{"compound": "CaRhAs2", "space_group": "I4/mmm", "method": "r²SCAN", "volume [Å³/atom]": 20.1}
{"compound": "CsLiCe2S4", "space_group": "#63", "method": "r2SCAN+rVV10", "volume [Å³/atom]": 27.0}
{"compound": "Na2CaHfH8", "space_group": "#82", "method": "r²SCAN", "volume [Å³/atom]": 11.8}
{"compound": "Ca2Pt3Al4Ge", "space_group": "P-4m2", "method": "r²SCAN", "volume [Å³/atom]": 18.9}